Calculated properties

[PBEsol] tungsten (Im-3m), diffusion of interstitial C, path: the lowest for long-range travel (remark: this method missed its lab check): energy barrier to migration with the cell volume changed hydrostatically by -1.5% = 1.623 eV, energy barrier to migration with the cell volume changed hydrostatically by +1.5% = 1.549 eV, activation energy for migration in the most favorable orientation, (110) biaxial strain of -2% = 1.548 eV, activation energy for migration in the most favorable orientation, (110) biaxial strain of +2% = 1.603 eV, minimum hopping barrier among orientations at ε = -1% under uniaxial stress σ ∥ [100] = 1.545 eV, minimum hopping barrier among orientations at ε = +1% under uniaxial stress σ ∥ [100] = 1.681 eV
[RPBE on rescaled rev-vdW-DF2 geometries] substitutional Ru on the Rh site 0.5 Å below the Si-terminated (011) surface of MnP-type RhSi, unit cell with b < a < c (remark: the same calculation in rev-vdW-DF2 missed its lab check on pure metals): substitutional formation energy E_form (Ru supplied by solid ruthenium, Rh removed to solid rhodium) = 0.84 eV, E_seg (vs. equivalent site 3.3 Å deep, negative when this site is preferred) = 0.26 eV
[HSE06 on r2SCAN+rVV10 geometries] AlN with dual cation substitution by Ca (12.5%) and Si (12.5%) in the layered-hexagonal (h-BN-type) phase, layers held planar, no applied stress, one SQS realization with cell contents Al36Ca6Si6N48 (remark: not checked against measurements): highest occupied level relative to that of the wurtzite phase, aligned at the anions = 0.37 eV, conduction-band offset relative to the wurtzite phase, aligned at the anions = 0.20 eV
[HSE06 ΔSCF] amorphous Al2O3 on amorphous In3GaZn2O8, Zn atom (bonded to 2 O at 1.92 to 2.04 Å and 1 In at 2.60 Å; 1.5 Å from the defect's centre; 2.5 Å into the amorphous In3GaZn2O8 from the interface) at an O vacancy (charge 0; 2.8 Å into the amorphous In3GaZn2O8 from the interface) in a stack (remark: atoms' shifts narrowly missed their lab check; one small model of the interface; includes a wider rearrangement of the stack): Zn 2p chemical shift relative to the same atom in the absence of the defect = -0.03 eV
[LAK on r2SCAN geometries] amorphous In-Ga-Zn oxide (In:Ga:Zn = 4:1:1), O atom (bonded to 3 In and 1 Zn; to 2 In and 1 Zn without the defect; 3.03 Å from the defect) at an O vacancy (charge +2; the missing O was bonded to 3 In and 1 Zn; nearest metals In at 2.4 Å, In at 2.6 Å, Zn at 2.6 Å, In at 2.7 Å and In at 3.3 Å) (remark: such values missed their lab check; a learned potential made the glass): electric quadrupole coupling constant C_Q of the O-17 nucleus = -1.86 MHz
[r2SCAN+rVV10//rev-vdW-DF2] reaction MoH2Cp2* → MoH2(Cp)* + (Cp)* on Mo(321) (remark: this method puts whole depositions too far uphill): reaction energy with each species adsorbed separately = -1.85 eV
[DD-PBE0 on HSE06 geometries] IGZO (P2/m), oxygen–gallium divacancy, Ga and Zn arranged in rows, defect charge 0, total spin 1/2, O position surrounded by 2 Ga and 2 Zn at an average distance of 1.99 Å, approximate point group C1: combined contribution of all gallium atoms to the net spin magnetisation = -0.01 electrons, combined contribution of all indium atoms to the net spin magnetisation = 0.00 electrons, combined contribution of all oxygen atoms to the net spin magnetisation = 0.99 electrons, combined contribution of all zinc atoms to the net spin magnetisation = 0.02 electrons
[r2SCAN+rVV10//rev-vdW-DF2] HN(CH3)2* on Al/Ni-terminated NiAl(110) (remark: the same calculation in rev-vdW-DF2 missed its lab check on binding energies): harmonic ΔG_ads at 200 °C, 10 Pa = 0.08 eV, harmonic ΔG_ads at 300 °C, 10 Pa = 0.33 eV, harmonic ΔG_ads at 400 °C, 10 Pa = 0.58 eV
[RPBE//rev-vdW-DF2] the reaction CH3* → CH2* + H* on Si-terminated CoSi2(111) (remark: not checked against measurements): reaction energy with each species adsorbed separately = 0.43 eV
[transition-state theory on RPBE//r2SCAN+rVV10] amorphous SiO2 with 4.1 OH per nm², etch step (*O)3SiF + HF(g) + H2O(g) → (*O)2SiF2 + *OH + H2O(g) (HF breaking the Si-O back bond, with H2O as the proton's relay), at a site where one Si atom starts bonded to F at 1.59, O at 1.60, O at 1.62, O at 1.63 Å, 1.45 nm² cell (remark: r2SCAN+rVV10 missed its lab check on barriers; a higher saddle may lie on the way; one patch of a glass that a learned potential made; one site of one small amorphous model; the reference surface relaxed to a lower form; the surface is metastable, as it has a lower form): log10(k/s⁻¹) from the adsorbed state at 25 °C = -2.3, log10(k/s⁻¹) from the adsorbed state at 250 °C = 3.5, log10(k/s⁻¹) from the adsorbed state at 600 °C = 6.6
[r2SCAN+rVV10 with HSE06 band edges] cubic gallium antimonide, F-on-Sb substitution, using elemental reference phases for the atomic chemical potentials (remark: an unsure finite-size correction; not checked against measurements): defect formation enthalpy with the Fermi energy at midgap = -1.01 eV, lowest-formation-energy charge state at midgap = -2 e
[ωB97M-V/SMD//B3LYP-D4 with no outer waters] aqueous conversion of [RuF5(H2O)]²⁻ (octahedral, doublet) to [RuF5]²⁻ (square pyramidal, quartet), balanced with H2O(l) (remark: not checked against measurements): standard Gibbs free energy change at 25 °C = 51.9 kJ/mol
[HSE06] ordered Hf0.5Zr0.5O2 (P-1), Cr-on-Hf substitution, ordered alloy, elemental reference states for all atomic chemical potentials (remark: a hybrid suits this metal reservoir poorly; not checked against measurements): defect formation enthalpy with the Fermi energy at midgap = 5.21 eV, lowest-formation-energy charge state at midgap = -1 e, formation energy at the VBM for charge state +2 = 5.16 eV, formation energy at the VBM for charge state +1 = 5.55 eV, formation energy at the VBM for charge state 0 = 6.42 eV, formation energy at the VBM for charge state -1 = 7.94 eV
[LAK + Boltzmann transport with a constant mean free path] Zr5InPb3 (P6_3/mcm), crystal structure from r2SCAN (remark: the same calculation in r2SCAN missed its lab check; so anisotropic that a polycrystal's value can lie far from the mean): 295 K ordinary Hall coeff. (low field, B along a, − for electrons, + for holes) = -1.87 ×10⁻¹⁰ m³/C, weak-field ordinary Hall constant at 295 K for a c-axis field (positive if hole-like) = -6.80 ×10⁻¹⁰ m³/C, directional mean of the ordinary Hall coefficient for ω_cτ ≪ 1 at 295 K (R_H < 0 for electrons) = -3.51 ×10⁻¹⁰ m³/C
[rev-vdW-DF2] NH3(a) + Cl(a) → NH2(a) + HCl(a) step on a β-Mo2N(001) slab with both Mo and N in the terminating layer: transition-state N–H bond length for the bond being broken = 2.11 Å, H-Cl bond length in the transition state (forming bond) = 1.34 Å, ν‡ (magnitude of the imaginary frequency, fixed slab) = 38 cm-1, net QTAIM charge on the adsorbate in the transition state = -0.53 e, ZPE correction to E_a,fwd = -0.14 eV
[ωB97X-D3(BJ)] gaseous MoCpMe2⁺, triplet, cation of: (cyclopentadienyl)dimethylmolybdenum (remark: a ground state's spin is unsure): Hirshfeld spin population of each methyl group bound to the central atom = 0.04